{"compound": "Ru(0001), with a full layer of H in fcc hollows", "system": "surface Ru atom (bonded to 2 H and 9 Ru, and to Si of the adsorbate; 0.1 Å above the adsorbate-free surface's top heavy atom; one of 2 alike) beside intact adsorbed SiCl2, coverage 0.99 per nm²", "method": "RPBE ΔSCF on r2SCAN+rVV10 geometries", "remark": "its lab check passed, but had no case like this; a bond of the surface opens", "E_B(Ru 3d5/2) (E_F = 0, calibrated to one experimental line) [eV]": 279.80, "ruthenium 3d5/2 core-electron binding energy shift (ΔCEBE) from the same level in the substrate [eV]": -0.19}